Calculated properties

triclinic Mg<sub>16</sub>Sb<sub>8</sub>N<sub>23</sub>F(010) [P1] by r²SCAN (remark: may be polar) → surface energy σ 1.69 J m⁻²
orthorhombic WCoSi(320) [Ama2], ISPIN = 1 by r²SCAN → surface energy σ 3.08 J m⁻²
tetragonal YCuI<sub>4</sub>(213) [P4/nbm] by r2SCAN+D4 → surface energy σ 0.12 J m⁻²
rhombohedral KSc(CO<sub>3</sub>)<sub>2</sub>(10-14) [R-3] by r²SCAN → surface energy σ 0.48 J m⁻²
Ba32Ti7SiN32 [P1], (010) surface by r²SCAN (remark: may be polar) → surface energy σ 0.64 J m⁻²
monoclinic Be<sub>2</sub>GaSi<sub>2</sub>N<sub>5</sub>(110) [Cc] by r²SCAN (remark: may be polar) → surface energy σ 2.10 J m⁻²
Be2AsN3 [Cmc21], (021) surface by r²SCAN (remark: may be polar) → surface energy σ 2.18 J m⁻²
chalcopyrite-ordered Ga<sub>2</sub>SbAs(110) by r2SCAN+rVV10 → surface energy σ 0.75 J m⁻²